Calculations on Cl trapped at a vacancy of N in tungsten mononitride (WN) (Pm-3m) with PBEsol on rescaled r²SCAN geometries (remark: not checked against measurements; the lowest interstitial has a host atom off its site, which may take a high barrier to reach; in the undisturbed crystal it would dissolve less, bind to vacancies much more strongly and perhaps move faster) yield a log10 of the vacancy concentration per host atom required to trap 50% of the Cl at 100 °C of -43.4, a log10 of the vacancy concentration per host atom required to trap 50% of the Cl at 400 °C of -23.8 and a log10 of the vacancy concentration per host atom required to trap 50% of the Cl at 800 °C of -14.7.